Computed values

BaCuFeO3 (I4mm) by r2SCAN+U => maximum magnetic moment on an individual atom 3.72 μ_B, volume magnetization μ$_{0M}$ 0.00 T, energy of the lowest non-ferromagnetic order relative to the ferromagnetic state -156 meV per magnetic atom
RhMo2Te4 (P63/mmc) by r2SCAN+rVV10 => maximum magnetic moment on an individual atom 0.82 μ_B, volume magnetization μ$_{0M}$ 0.00 T, Fermi-level spin polarization magnitude 0.00 %, energy of the lowest non-ferromagnetic order relative to the ferromagnetic state -16 meV per magnetic atom
VTiN$_2$ (Pmmn, orthorhombic) by r2SCAN => maximum magnetic moment on an individual atom 1.46 μ_B, volume magnetization μ$_{0M}$ 0.00 T, Fermi-level spin polarization magnitude 0.00 %, energy of the lowest non-ferromagnetic order relative to the ferromagnetic state -165 meV per magnetic atom
Y4Ge (P21/c) by r2SCAN => maximum magnetic moment on an individual atom 0.37 μ_B, volume magnetization μ$_{0M}$ 0.15 T, Fermi-level spin polarization magnitude 32 %